Simulation summary

ωB97M-V//ωB97X-D3(BJ) predicts that the gas-phase ion-pair formation e⁻ + As(CF3)2 → As(CF3)⁺ (rearranged) + CF3⁻ + e⁻ (remark: not checked against measurements) has an Eth (thermochemical, 0 K) of 9.25 eV.
HSE06 on r2SCAN geometries gives the F-43m phase of SiGe with Sb-for-Ge substitution at 6.25% of the Ge positions (doping level 1.5×10²¹ cm⁻³) (chemically ordered alloy, periodic neutral impurities, r2SCAN lattice of the undoped host, spin-orbit coupling neglected) (remark: this method missed its lab check) an optical mass for the same number of electrons added to the frozen bands of the undoped host of 0.380 m0 and a bare plasma energy for the same number of electrons in the rigid bands of the undoped host of 2.31 eV.
DFT-r2SCAN predicts that an In atom (bonded to 5 O; 3.52 Å from the defect) at an O vacancy holding two H (charge 0; as two H on metals; the missing O was bonded to 1 In, 1 Ga and 2 Zn; nearest metals Ga at 1.8 Å, Zn at 2.0 Å, In at 2.2 Å, Zn at 2.3 Å and In at 3.6 Å) in amorphous InGaZnO4 generated with a cooling rate of 270 K/ps (remark: such values missed their lab check, which had only other elements; a learned potential made the glass) has a ¹¹⁵In NQCC (C_Q) of -118 MHz and a quadrupolar asymmetry of 0.77.
PBE0-D3(BJ)//ωB97X-D3(BJ) gives the loss of H⁻ from SnH(CF3) on gas-phase electron attachment to leave neutral Sn(CF3) (remark: not checked against measurements) an Eth (thermochemical, 0 K) of 1.91 eV.
DFT-r2SCAN predicts that an O vacancy near the interface of amorphous Al2O3 on amorphous InGa3Zn2O8 (1.7 Å into the amorphous InGa3Zn2O8 from interface 2, total charge +2, reaction: H in the O vacancy + H on a nearby anion → the vacancy + H2) (remark: one path at one site in one model; may include a change elsewhere in the stack; the reactants have a lower arrangement; not checked against measurements) has a forward barrier height of 0.19 eV and an energy change of the reaction (products minus reactants) of -0.68 eV.
r2SCAN + T-matrix and Boltzmann transport gives oxygen-site arsenic in alpha-Ga2O3 (-1 charge state, 1 × 10²⁰ defects per cm³, excluding scattering by free carriers, isotropic average) (remark: this method missed its lab check on dopants that give free carriers; the defect's scattering is probably a little low) a lattice thermal conductivity κL at room temperature including only the force-constant perturbation of the defect of 11.5 W m-1 K-1.
B3LYP-D4/C-PCM predicts that the transition state in the aqueous cleavage of the In-N bond of In(OH)2(H2O)-NH2 (a cluster model of InN) by OH⁻ (3 further explicit waters, etchant at 1 mol/L, hydrolysis; at this point: In-N breaks) has an In–N(leaving group) distance of 3.156 angstrom and an imaginary-mode frequency νi (magnitude) of 117 cm⁻¹.
DFT-r2SCAN predicts that a single interstitial La atom in a-Ga2O3 (net charge +3, mean of the cells) (remark: a learned potential made the glass) has a Bader charge of lanthanum (La) at the saddle point of the diffusion hop of 2.19 e, a saddle-point net spin moment for migration of 0 μB, a closest-atom distance from La in the transition-state configuration for migration of 2.25 angstrom and an elastic strain energy of the glass network at the migration transition state of 7.48 eV.
PBEsol on r2SCAN geometries predicts that As_C at the (111) CTB in SiC (space group F-43m, no. 216) (rotation-type twin, total supercell charge +1) (remark: not checked against measurements) has a dopant segregation energy at the site closest to the fault plane, taken from the side of the polar fault with the lower dopant energy, negative values meaning segregation is favored of 0.019 eV and a dopant segregation energy at the most favorable site near the fault, taken from the side of the polar fault with the lower dopant energy, negative values meaning segregation is favored of -0.041 eV.
RPBE predicts that Ru on Ir(111)-supported pseudomorphic bilayer Pt (one adatom) (remark: the same calculation in r2SCAN+rVV10 missed its lab check on metal adatoms; the added element's arrangement is assumed) has an adsorption energy relative to the free atom (negative = bound) of -3.597 eV.
ωB97M-V//ωB97X-D3(BJ) predicts that electron-induced heterolytic cleavage of gas-phase P(SH) into the P cation and the SH anion (remark: not checked against measurements; a ground state's spin is unsure) has an Eth (thermochemical, 0 K) of 10.77 eV.
harmonic transition-state theory on optB88-vdW//rev-vdW-DF2 predicts that H2O* → OH* + H* on the Si-terminated NiSi2(111) surface (remark: the same calculation in rev-vdW-DF2 missed its lab check on barriers) has a 200 °C forward rate constant, log10(k/s⁻¹) of 8.4, a 300 °C forward rate constant, log10(k/s⁻¹) of 9.0, a 400 °C forward rate constant, log10(k/s⁻¹) of 9.5, a log10 of the site-normalized backward rate constant in s⁻¹ at unit coverages, 300 °C of -2.4 and a reactive sticking coefficient at 300 °C (log10) of -4.1.
r2SCAN on r2SCAN+rVV10 geometries gives 2H-WSe2 (space group P63/mmc) with As replacing 2.08% of the Se atoms (6.7×10²⁰ cm⁻³) (bulk layered host at its undoped r2SCAN+rVV10 lattice constants, regularly spaced neutral dopants, without spin-orbit effects) (remark: the same calculation in HSE06 missed its lab check) an optical mass for E ∥ c in the rigid-band model of the undoped crystal at matched hole density of 1.19 m0 and a rigid-band in-plane (⊥ c) optical effective mass of the undoped host at the same hole density of 0.754 m0.
DFT-r2SCAN gives an In atom (bonded to 5 O; 3.77 Å from the defect) at an O vacancy holding two H (charge 0; as two H on metals; the missing O was bonded to 3 In; nearest metals In at 1.9 Å, In at 2.2 Å, In at 2.3 Å, Zn at 2.9 Å and Zn at 3.2 Å) in amorphous In-Ga-Zn oxide (In:Ga:Zn = 4:2:3) (remark: not checked against measurements; a learned potential made the glass; with the core hole its sign may differ) an In 1s binding energy shift in the initial-state approximation, relative to the In mean in the pristine film of 0.11 eV and a ΔEB(In 1s, initial state) with respect to the same site in the defect-free cell of -0.03 eV.
r2SCAN+rVV10 predicts that the reaction SiMe3(NMe2) → SiMe3* + NMe2* (with further changes of bonds; SiMe3(NMe2) = (dimethylamino)trimethylsilane) on Cu2O(100) with 5.6×10¹⁴ cm⁻² bridging OH (copper native oxide model) (slab cell with a surface area of 1.43 nm²) (remark: not checked against measurements; other bonds change too) has a ΔE, separated reactants → adsorbed products of -1.39 eV.
r2SCAN+rVV10 predicts that a shorted capacitor of polar (Pca21) Hf0.5Zr0.5O2 (001) between Ti-ended TiN(111) electrodes (8 cation planes thick, ordered alloy, rock-salt TiN strained to fit the film, abrupt single-domain model, polarization counted from cubic fluorite, with 1/2 N added for each outermost cation at its top interface, polarized toward the top interface, planes counted from the interface that the polarization points away from) (remark: not checked against measurements) has a layer-averaged cation Bader charge (cation layer 7) of 2.61 e and a layer-averaged cation Bader charge (cation layer 8) of 2.27 e.
r2SCAN on PBEsol geometries gives randomly distributed Al vacancies in Ni5Al3 (space group Cmmm, no. 65) (Al-site fraction 17%, overall site fraction 6.2/100) a density of states at the Fermi level of 0.38 states/(eV atom).
transition-state theory on ωB97M-V//r2SCAN+rVV10 predicts that the reaction O-H* + MoO2Cl2 → O-MoO2Cl* + HCl at a full inhibitor layer of dichlorodimethylsilane (bound by SiMe2Cl2 + H* → SiC2H6Cl* + HCl; 2.8 per nm²), less one molecule per cell, on OH-terminated amorphous SiO2 (4.1 OH nm⁻²) (lateral cell area 1.45 nm², under 10 Pa of gas) (remark: not checked against measurements; one patch of a glass that a learned potential made; the slab has a lower form; with estimated vibrations) has a base-10 logarithm of the per-site net rate in s⁻¹ at 250 °C, assuming no competing reactions of -3.0, a base-10 logarithm of the per-site net rate in s⁻¹ at 400 °C, assuming no competing reactions of -2.5 and a base-10 logarithm of the per-site net rate in s⁻¹ at 550 °C, assuming no competing reactions of -2.1.
r2SCAN ΔSCF predicts that a Ga atom (neighbours O at 1.83, 1.83, 1.85 and 1.91 Å; nearest metal Zn at 3.12 Å) in amorphous In-Ga-Zn oxide (In:Ga:Zn = 5:1:6) (defect-free, quenched sample 1) (remark: not checked against measurements; a learned potential made the glass) has a Ga 2p BE shift vs. mean Ga BE of the defect-free film of -0.14 eV.
DFT (LDA) predicts that wurtzite AlN with Y on 16.7% of the cation sites ((0001) film at 0% biaxial strain, one quasi-random Al40Y8N48 cell, lowest unconstrained path found for polarization reversal in 48 formula units) (remark: not checked against measurements) has an energy barrier to polarisation reversal, ΔEb of 64.3 meV per formula unit.
harmonic transition-state theory on rev-vdW-DF2 predicts that the surface reaction MoH(ads) → Mo(ads) + H(ads) on Mo(321) (remark: this method missed its lab check on barriers) has a 200 °C forward rate constant, log10(k/s⁻¹) of 11.8, a 300 °C forward rate constant, log10(k/s⁻¹) of 12.0, a 400 °C forward rate constant, log10(k/s⁻¹) of 12.2 and a log10 of the site-normalized backward rate constant in s⁻¹ at unit coverages, 300 °C of 11.3.
r2SCAN+rVV10 predicts that wurtzite Al0.67Sc0.33N doped with 4.17% In on the cation sites (cell and ions relaxed to zero stress, single Al30Sc16In2N48 SQS cell) has a Bader charge of Al (average) of 2.49 e, a Bader charge of Sc (average) of 1.88 e, a Bader charge of In (average) of 1.52 e and a Bader charge of N (average) of -2.25 e.
r2SCAN on r2SCAN+rVV10 geometries gives an N atom (in C12H31N4W; bonded to 2 C and W; accepting an H bond from O) of reacted W(NtBu)2(NMe2)2 (turned into C12H31N4W (with H from the slab, on O)) on amorphous Al2O3 with a surface OH density of 7.2 nm⁻² (adsorbate coverage of 0.45 per nm²) (remark: one small patch, and a learned potential made the glass; the surface is metastable, as it has a lower form; other products may be lower) a net Bader charge of the nitrogen atom in the ground state of -1.24 e, a Bader atomic charge q(N) in the core-hole final state, hole charge counted of -1.18 e and an increase in the adsorbate's Bader electron population with the core hole (an overestimate of the charge transfer) of 0.11.
r2SCAN+rVV10 in VASP gives PH3 on clean hexagonal La2O3(0001) (molecular adsorption, coverage 0.83 nm⁻²) (remark: not checked against measurements) an adsorption energy (negative if bound) of -0.39 eV.
BEEF-vdW on rescaled rev-vdW-DF2 geometries gives subsurface interstitial B under the Pt(111) surface (2.1 B atoms/nm², most stable site 2.15 to 4.3 Å deep) (remark: the same calculation in rev-vdW-DF2 missed its lab check on pure metals) an energy of absorption per B atom from BH3 gas with release of 3/2 H2 gas (negative if exothermic) of -1.42 eV and an energy referenced to boron adsorbed on the surface of -0.06 eV.
r2SCAN on r2SCAN+rVV10 geometries gives a free-standing (001) film of 6 cation layers cut from monoclinic (P21/c) ZrO2 (at -3% biaxial strain, bare) (remark: not checked against measurements) a γ_surf (mean of both faces, relative to the equally strained crystal) of 1.43 J/m², a total energy minus that of the strain-free bulk P21/c structure of 463.7 meV per cation, an E_bulk(parent crystal, same strain) − E_bulk(monoclinic P21/c, unstrained) of 88.9 meV per cation and an absolute difference in E_vac between the top and bottom surfaces of 0.00 eV.
rev-vdW-DF2 gives subsurface interstitial H under the Ru/Si-terminated CsCl-type RuSi(110) surface (least strongly bound atom of the H adlayer (9.6 nm⁻², 7 per cell), lowest-energy site at a depth of up to 2.15 Å, other adatoms remaining on the surface) a lowest of three vibrational eigenfrequencies with only the H atom free to move of 772 cm⁻¹, a frequency ν of the second stiffest of the three localized H modes with the host held fixed of 898 cm⁻¹ and a highest of three vibrational eigenfrequencies with only the H atom free to move of 1070 cm⁻¹.
DFT-HSE06 predicts that the F-for-O substitution in amorphous In-Ga oxide with 1 In to every 1 Ga (Fermi level at the conduction band edge, reference states ½F2 and ½O2, oxygen site with original nearest neighbors Ga (1.83 Å) and In (2.09, 2.10 Å)) (remark: a learned potential made the glass; not checked against measurements; one site in one model) has an E^f (q = +1) of -0.55 eV.
rev-vdW-DF2 predicts that an ordered monolayer of the phosphonic acid C2H7O3P (R-PO(OH)2 → RPO3H* + H*, R = ethyl, H* on a surface anion) on bare monoclinic HfO2(-111) (4.58 molecules per nm², 2 per cell) (remark: a proton has passed between the heads, so the equation gives their average form) has an average number of bonds between adsorbate and surface, Nb of 1.5 per molecule and a mean O_ads–Hf_surf bond length of 2.16 angstrom.
DFT (LDA) predicts that wurtzite-structure AlN containing 16.7 at.% magnesium and 8.33 at.% tantalum relative to total cations (ε = -2% (biaxial), (0001) film, Al36Mg8Ta4N48 SQS supercell, collective wurtzite-to-wurtzite inversion via the layered-hexagonal geometry) (remark: the same calculation in r2SCAN+rVV10 missed its lab check; real films switch at far lower fields) has an intrinsic coercive field from the maximum slope of the switching path, forward of 38.2 MV/cm and a homogeneous-switching coercive field from the path's steepest slope, backward of 36.4 MV/cm.
HSE06 (partly with r2SCAN force constants) + T-matrix and Boltzmann transport gives gallium-site sodium in GaN (q = -2, n_def = 1 × 10²⁰ cm⁻³, no scattering by free carriers) (remark: the same calculation in r2SCAN missed its lab check on dopants that give free carriers; the defect's scattering is probably a little low) a κ_lat perpendicular to c at room temperature of 138 W m-1 K-1 and a phonon thermal conductivity parallel to the c-axis at room temperature of 130 W m-1 K-1.
r2SCAN+rVV10 predicts that one CH4 molecule in BPSG with an atomic ratio B:P:Si = 3:2:14 (modeled as Si28B6P4O75) (static structure, most stable location in one simulation box, center-to-nearest-atom distance in undisturbed glass: 2.88 Å, shortest contact: H···O 2.61 Å) (remark: the glass is a bond-switching model) has a guest harm. vib. freq. (13th highest, glass fixed) of 150 cm⁻¹, a guest harm. vib. freq. (14th highest, glass fixed) of 140 cm⁻¹ and a guest harm. vib. freq. (15th highest, glass fixed) of 90 cm⁻¹.